Calculated properties

| compound | space group | system | theory | remark | result |
|---|---|---|---|---|---|
| dititanium nitride (Ti2N) | P4_2/mnm | P_i defect, P takes a site of N and pushes that atom out, under 1 bar of P2, if no compound forms | r2SCAN | not checked against measurements; the lowest interstitial has a host atom off its site, which may take a high barrier to reach; in the undisturbed crystal it would dissolve less, bind to vacancies more strongly and perhaps move faster; beyond the dilute limit, so only a formal value | log10 of the solubility in P atoms per host atom (100 °C) -0.3 |
| CoAl | Pm-3m | interstitial P, under 1 bar each of PH3 and H2, if no compound forms | r2SCAN+rVV10 on rescaled r2SCAN geometries | not checked against measurements; run without spin, though r2SCAN would give the crystal moments; the small cell strains the interstitial, raising its energy | log10 of the solubility in P atoms per host atom (100 °C) -82.1; log10 of the solubility in P atoms per host atom (400 °C) -44.9; log10 of the solubility in P atoms per host atom (800 °C) -27.5 |